Al2BiPTe4 [P2/m] by LDA => volume per atom 26 Å³/atom
Pb3ZnSe4 [P4/mmm] by PET-OMat-S (machine-learned potential) (remark: without LO-TO splitting) => top zone-centre optical mode 181 1/cm
AuAg4 [Immm] by HISS => calculated energy gap 0.0 eV
Mg4Al3GaAs4O4 [P1] by r2SCAN => frequency of the lowest Γ-point optical mode (negative values denote imaginary frequencies) 79.86 1/cm, average high-frequency dielectric constant 6.582, orientationally averaged refractive index in the long-wavelength limit 2.566